| compound | symmetry | case | functional | result |
|---|---|---|---|---|
| MnCs$_{2}$F$_{6}$ | P$\bar{3}$m1, trigonal | +2% biaxial strain in (0001), no Poisson relaxation | vdW-DF-cx | maximum atom-resolved spin moment 2.624 Bohr magnetons |
| Ga$_{2}$Se$_{2}$Te | I4$_{1}$md, tetragonal | +1.5% biaxial strain in (001), no Poisson relaxation | HSE06 | mean NN distance 2.463 Å; d$_{min}$(Te–first shell) 2.578 Å; first-shell Te bond distance (max.) 2.578 Å |
| LiY2RuO6 | C2/m | at 20 GPa | HSE06 | first-shell O bond distance (max.) 2.165 Å; volume strain ε$_{V}$ -12.77 % |
| Sn$_{2}$H$_{6}$Cl$_{5}$SeTa | Cmc2$_{1}$, orthorhombic | - | r²SCAN+D3(BJ) | hole effective mass m$_{h}$* harmonically averaged over directions 3.220 m0 |